Simulation summary

Q: What does r2SCAN+rVV10 give for TaNiTe2 in Pmna?
A: The calculated band gap is 0.00 eV.

Task: estimate the DFT (r2SCAN) result for VPd₂ in Immm.
Answer: calculated band gap 0.00 eV

Task: estimate the DFT (r2SCAN) result for NaBa₄Bi₃O₁₂ in Im3̄m.
Answer: calculated band gap 1.12 eV

Task: estimate the r2SCAN+rVV10 result for BaTeSe₂ in Pm.
Answer: calculated band gap 0.00 eV